Calculated properties

- Hg$_2$Zn$_3$Se$_4$Te (R3m, #160), (010)-oriented surface, 4.2-Å-thick slab: PBEsol E$_{vac}$ − E$_{VBM}$ 5.52 eV
- BeCd2ZnS4 (R3m), (11-20) surface, 9.6 Å film: PBEsol E$_{vac}$ − E$_{VBM}$ 5.99 eV